Simulation summary

With r²SCAN, we obtain for orthorhombic TaNb5 (space group Cmmm) a density ρ of 9.91 g cm⁻³, a ΔE vs. competing phases of 2 meV/atom, a cohesion energy of 6.69 eV atom⁻¹ and an electronic DOS g(EF) of 1.39 per eV per atom.
With r²SCAN, we obtain for BeGeN2 (space group Pna21) a density ρ of 4.96 g cm⁻³, a ΔE vs. competing phases of -161 meV/atom and a cohesion energy of 5.08 eV atom⁻¹.
With r²SCAN, we obtain for CaPt3Al2 (space group P6/mmm) a formation energy from the elements of -1.12 eV atom⁻¹.
With r²SCAN, we obtain for orthorhombic LiSrSb (space group Pnma) a reaction energy for Sb(s) loss of 3.40 eV per Sb atom.
With r²SCAN, we obtain for hexagonal Au2Bi3 (space group P6_3/mmc) a formation energy from the elements of 0.02 eV atom⁻¹.
With r²SCAN, we obtain for olivine-type Ca2SiS4 a formation energy from the elements of -1.77 eV atom⁻¹.
With r²SCAN, we obtain for the (101) facet of orthorhombic InOF (space group Fddd) a γ_surf of 0.91 J/m2.
Calculations on the (100) surface of Mg2ZnSeS2 (space group Cmc21) with r²SCAN yield a γ_surf of 0.49 J/m2.
With PBEsol+DMFT at 600 K with U = 6.6 eV, we obtain for ordered inverse spinel Mn2TiO4 (u: 6.6, double counting: following, bands: pbesol, kelvin: 600) a magnetic-ion share of the DMFT DOS at the gap edge where that share is smaller (0 if gapless or if a wide band sets the gap) of 2 %.
Calculations on rhombohedral V3MoO6 (space group R-3) with r2SCAN+U yield a compression modulus of 218 GPa.
With diffusion Monte Carlo on cohesion (with LDA's fixed nodes), we obtain for rhombohedral Mg2P2Se6 (space group R-3) a diffusion Monte Carlo cohesive energy of 3.27 eV atom⁻¹.
Calculations on orthorhombic PbGa4O7 (space group Pmn2_1) with G₀W₀@HSE06 yield a minimum direct G0W0 band gap (HSE06 starting point) of 6.38 eV and a minimum direct gap minus fundamental gap (G0W0 on HSE06) of 0.62 eV.
With r2SCAN+rVV10, we obtain for vacancy-ordered double perovskite Cs2SnCl6 (space group Fm-3m) a total magnetic moment per atom of 0.00 μB per atom.
With GGA-PBEsol, we obtain for B20 CrGe (space group P2_13) a V/N of 13.0 Å³/atom.
Calculations on the (110) surface of Th3Al2C2 (space group I4/mmm) with r²SCAN yield an E_vac − EF of 3.06 eV.
Calculations on monoclinic Na3BiO4 (space group P2/c) with G0W0 with the Bethe-Salpeter equation (from r2SCAN) yield an energy of the lowest-lying direct excitonic state at the G₀W₀+BSE level of 2.68 eV and an Eb (lowest singlet exciton, G0W0 QP levels) of 0.66 eV.
With r²SCAN, we obtain for fluorite-type PtGa2 (space group Fm-3m) a total magnetic moment per atom of 0.00 μB per atom.
Calculations on tetragonal CaBeSi2Sb4 (space group I-4) with r²SCAN yield a V/N of 29.6 Å³/atom.
Calculations on orthorhombic PbGa2O4 (space group Ama2) with r²SCAN yield a formation energy from the elements of -1.85 eV atom⁻¹.
With r2SCANh, we obtain for orthorhombic Ca3Co2O7 (space group Cmc2_1) a largest local moment of 0.93 μ_B, a magnetization of 0.00 T and a ferromagnetic stabilization energy relative to the lowest competing magnetic order of -8 meV per magnetic atom.
Calculations on the (110) facet of tetragonal Hg3BeS4 (space group I-42m) with r²SCAN yield a γ_surf of 0.33 J/m2.
Calculations on Hf7SiO16 (space group P1) with G₀W₀@r2SCAN, before the exciton yield a calculated G₀W₀ quasiparticle gap (excitonic effects neglected) of 6.65 eV.
Calculations on cubic Mg3NiO4 (space group Pm-3m) (double counting: following, bands: r2scan, kelvin: 600) with r2SCAN+DMFT at 600 K with no U on the anions, paramagnetic yield an energy gap from paramagnetic DMFT of 3.5 eV, a maximum persistent local magnetic moment along one axis in the paramagnetic state (DMFT) of 1.82 μ_B and a largest instantaneous local magnetic moment along one axis from DMFT of 1.87 μ_B.
With AFQMC on the volume (with the RPA's size correction), we obtain for tetragonal In2AlP3 (space group I-4m2) an AFQMC bulk modulus of 81.1 GPa, a volume from auxiliary-field quantum Monte Carlo of 23.53 Å³/atom and a relative change in cell volume on going from DFT to auxiliary-field QMC of -1.4 %.
Calculations on the (112) facet of tetragonal B10F12 (space group I4_1/a) with r2SCAN+rVV10 yield a γ_surf of 0.15 J/m2.
With PBEsol+DMFT at 600 K with a fixed double counting, we obtain for cubic Cr4GeSe8 (space group F-43m) a magnetic-ion share of the DMFT DOS at the gap edge where that share is smaller (0 if gapless or if a wide band sets the gap) of 0.00 %.
Calculations on orthorhombic Ti2GeO6 (space group Ibam) with r2SCAN+U yield a formation energy from the elements of -2.71 eV atom⁻¹.
With r²SCAN, we obtain for Ca5Zn3 (space group I4/mcm) a largest local moment of 0.19 μ_B, a magnetization of 0.02 T, an absolute spin polarisation at the Fermi level of 5 % and a ferromagnetic stabilization energy relative to the lowest competing magnetic order of 10 meV per magnetic atom.
With r²SCAN, we obtain for orthorhombic Sr5(BO3)3Br (space group C222_1) a density ρ of 4.28 g cm⁻³, a ΔE vs. competing phases of 10 meV/atom and a cohesion energy of 6.06 eV atom⁻¹.
With r²SCAN, we obtain for tetragonal CaPtAl6 (space group P4/mmm) a formation energy from the elements of -0.53 eV atom⁻¹.
With r²SCAN, we obtain for the (111) surface of YMn4Al8 (space group I4/mmm) a γ_surf of 1.56 J/m2.
Calculations on rhombohedral LiFeGeO4 (space group R3) with HSE06 yield a formation energy from the elements of -1.88 eV atom⁻¹.